DFT results

OFR2 run on SO3 (sulfur(VI) oxide) (P2_1/c), vanadium atom occupying a S lattice site, 1/8 substitution (remark: doubtful: it includes the strain energy of another functional's geometry) finished: substitution energy = -2.88 eV
r²SCAN+SOC run on Mg2Pt (I4/mcm), Tl substituting for Mg, 1 in 16 finished: density of states within about 0.4 eV of the Fermi level = 0.304 states/eV per atom
SevenNet-l3i5 (machine-learned potential) run on indium tin antimonide InSnSb (P3m1) finished: volume = 30.9 Å³ per atom
MS-PBEl run on CrB-type ScSi (Cmcm) finished: density of states within about 0.4 eV of the Fermi level = 0.490 states/eV per atom
r²SCAN run on intermetallic Ta2CuAl5 (P4/mmm), neutral Al vacancy (VAl) (next to 6 Al, 2 Cu and 4 Ta), periodic cell with 32 atoms finished: density of states within about 0.4 eV of the Fermi level = 0.461 states/eV per atom
r²SCAN run on Sr2Ta2O7 (strontium pyrotantalate) (Cmcm), Br atom occupying an O lattice site (BrO) (site 4 of 5), 1/28 substitution finished: substitution energy = 4.26 eV
MACE-MPA-0 (machine-learned potential) run on tantalum tungsten nitride TaWN (P4/nmm) finished: volume = 12.4 Å³ per atom
MS1 run on MnNi3 (I4/mmm), neutral Mn-on-Ni antisite (site 2 of 2), 32-atom cell (remark: not the ground state; doubtful: the run may have ended in a false, metastable or unconverged electronic or spin state) finished: density of states within about 0.4 eV of the Fermi level = 0.741 states/eV per atom, spin polarisation near the Fermi level = -28.27 %, net spin moment of the cell = 47.44 μB
r²SCAN run on intermetallic TiRhCuAl (F-43m), neutral Al on the Ti site (AlTi), periodic cell with 32 atoms finished: mean outward shift of the defect site's first shell of neighbours = -0.034 Å, largest shift of a host atom = 0.081 Å
HSE06 run on intermetallic Pt3Au2 (P-3m1), neutral interstitial C (C_i), periodic cell with 35 atoms finished: density of states within about 0.4 eV of the Fermi level = 0.512 states/eV per atom
HSE06 run on intermetallic La4YAu5(110) slab (P4/mmm), 10.4 Å thick film (remark: doubtful: it includes the strain energy of another functional's geometry) finished: surface energy = 0.79 J/m²
PBEsol run on intermetallic Pt3Ni4(11-20) slab (R3m), 4.0 Å thick film finished: surface energy = 2.39 J/m²
optB88-vdW run on intermetallic Ca3Au9Sn2 (C2/m), neutral Au vacancy (VAu) (next to 4 Au and 4 Sn), 28-site supercell, all Δμ = 0 relative to the elemental phases (remark: doubtful: it includes the strain energy of another functional's geometry) finished: defect formation energy = 0.41 eV
HSE06 run on intermetallic YNi2CuGa4(11-20) slab (R-3m), 8.1 Å thick film finished: work function = 4.27 eV
r²SCAN run on zinc copper sulfide ZnCuS2 (P-4m2) finished: bulk modulus = 83 GPa
r²SCAN run on LaSc2Ni (P4/mmm), Mn substituting for Ni, 1 in 8 finished: substitution energy = 1.58 eV
mBEEF run on intermetallic CrPt5, (010)-cut slab, approximately 12 Å thick finished: density of states within about 0.2 eV of the Fermi level = 1.130 states/eV per atom, spin polarisation near the Fermi level = 38.77 %, largest spin moment on one atom = 3.017 μB
PBEsol run on ScNi4As2 (P42/mnm), (001) surface, 9.3 Å film finished: work function = 4.58 eV
HSE06 run on barium iridium platinum oxide BaIrPtO6 (P312), (11-20)-oriented surface, 10.6 Å thick film finished: mean distance to the nearest neighbour = 1.961 Å, distance between the film's outermost nuclei = 10.83 Å, shortest distance between two atoms = 1.706 Å
r²SCAN run on calcium molybdenum tungsten oxide Ca2MoWO8 (P2/c) finished: mean distance from Mo to its 4 nearest neighbours = 1.781 Å
r²SCAN run on intermetallic Rh4Co6NiRu (P-1) finished: density of states within about 0.4 eV of the Fermi level = 1.016 states/eV per atom, spin polarisation near the Fermi level = -42.08 %, largest spin moment on one atom = 2.106 μB
r²SCAN+SOC run on Ti2WNb2C5 (R3m), Sn substituting for Nb (site 2 of 2), 1 in 8 (remark: doubtful: the cells may differ in a second way, such as a distortion that only some of them made, so their differences needn't come from the stated change) finished: density of states within about 0.4 eV of the Fermi level = 0.296 states/eV per atom
r²SCAN+SOC run on intermetallic SrMg4Y3 (P4/mmm), Cd atom occupying a Mg lattice site (CdMg), 1/16 substitution (remark: doubtful: it includes the strain energy of another functional's geometry) finished: substitution energy = -0.61 eV
OFR2 run on Sr2Ir2GaGe (P4mm), In substituting for Ge, 1 in 4 (remark: doubtful: it includes the strain energy of another functional's geometry) finished: substitution energy = 0.82 eV
r²SCAN+SOC run on intermetallic MgZrRh (P4/nmm), In atom occupying a Mg lattice site (InMg), 1/18 substitution finished: density of states within about 0.4 eV of the Fermi level = 0.567 states/eV per atom
HISS run on intermetallic MnFe3Co, (010)-cut slab, thickness t ≈ 8 Å (ordered-cell indices) finished: net moment = 2.89 μB per atom
HSE06 run on SrAuSbSe3 (P2_1/m), neutral Au vacancy (VAu), periodic cell with 24 atoms finished: density of states within about 0.4 eV of the Fermi level = 0.075 states/eV per atom
vdW-DF2 run on Nb4SbSe8(001) slab (F-43m), 10.6 Å thick film finished: calculated band gap = 0.00 eV
HISS run on chalcopyrite cadmium silicon diphosphide, Mo atom occupying a Cd lattice site (MoCd), 1/10 substitution finished: calculated widest gap near the Fermi level = 1.633 eV, calculated gap between filled and empty levels = 1.633 eV [experiment: undoped CdSiP2 (chalcopyrite, I-42d): band gap = 2.2 eV (298 K)]
r²SCAN run on TiTaWAl (F-43m) finished: mean Fermi velocity = 1.828 10⁵ m/s
r²SCAN run on Zr3S2Se4, two-dimensional (2D) nanosheet finished: ionization potential = 6.14 eV
r²SCAN run on cesium rubidium telluride CsRbTe3 (Cmc2_1) finished: volume = 44.6 Å³ per atom